Calculations on cubic potassium metaantimonate with DFT-r2SCAN yield a mean Bader charge (K) of 0.86 e, a mean Bader charge (Sb) of 3.06 e and a mean Bader charge (O) of -1.31 e. Calculations on ScGeSbO6 [P42nm] with DFT-r2SCAN yield a mean Bader charge (Sc) of 2.15 e, a mean Bader charge (Ge) of 2.58 e, a mean Bader charge (Sb) of 3.09 e and a mean Bader charge (O) of -1.30 e. With r2SCAN+rVV10, we obtain for K<sub>4</sub>Au<sub>2</sub>IBr [P2/m] a mean Bader charge (K) of 0.81 e, a mean Bader charge (Au) of -0.80 e, a mean Bader charge (I) of -0.80 e and a mean Bader charge (Br) of -0.84 e. With DFT-r2SCAN, we obtain for Ba<sub>6</sub>Rh<sub>2</sub>Pt [P-31m] a mean Bader charge (Ba) of 0.92 e, a mean Bader charge (Rh) of -1.81 e and a mean Bader charge (Pt) of -1.77 e. Calculations on Ca<sub>2</sub>Ni<sub>3</sub>Sn<sub>2</sub> [Pmma] with DFT-r2SCAN yield a mean Bader charge (Ca) of 1.37 e, a mean Bader charge (Ni) of -0.50 e and a mean Bader charge (Sn) of -0.61 e. With r2SCAN+U, we obtain for Cu<sub>3</sub>CrO<sub>6</sub> [R3] a mean Bader charge (Cu) of 1.27 e, a mean Bader charge (Cr) of 2.14 e and a mean Bader charge (O) of -0.99 e. Calculations on Ca<sub>3</sub>Ge<sub>2</sub>N<sub>2</sub> [P2<sub>1</sub>/m] with DFT-r2SCAN yield a mean Bader charge (Ca) of 1.43 e, a mean Bader charge (Ge) of -0.33 e and a mean Bader charge (N) of -1.83 e. With DFT-r2SCAN, we obtain for Mo<sub>3</sub>RhB<sub>3</sub> [Cmcm] a mean Bader charge (Mo) of 0.83 e, a mean Bader charge (Rh) of -0.66 e and a mean Bader charge (B) of -0.61 e.